LDA gives Au substituting for Pd (site 2 of 3) in Ca4Pd3Sb8 [P-4m2] (1 in 6) a near-Fermi-level density of states (DOS, window half-width ≈ 0.4 eV) of 0.609 states/eV per atom.

r²SCAN predicts that Li substituting for Si in A15 Mo3Si [Pm-3n] (1 in 8) has a near-Fermi-level density of states (DOS, window half-width ≈ 0.4 eV) of 0.451 states/eV per atom.

BEEF-vdW predicts that PtAgCu2Al6 [Cm] has a near-Fermi-level density of states (DOS, window half-width ≈ 0.4 eV) of 0.273 states/eV per atom.

HSE06 gives tetragonal Co$_4$LaB$_4$ [P4$_2$/n, no. 86] a near-Fermi-level density of states (DOS, window half-width ≈ 0.4 eV) of 0.279 states/eV per atom.